DFT results

Task: estimate the r2SCAN meta-GGA result for a Ge-on-Au substitution (GeAu) in NiAs-type AuSn (1/16 substitution).
Answer: a-axis lattice constant 4.377 angstrom, unit cell dimension c 5.578 angstrom, doped-site bond distance d_avg, averaged over the 8 nearest neighbours 2.876 angstrom and volumetric strain based on volume per atom 0.463 %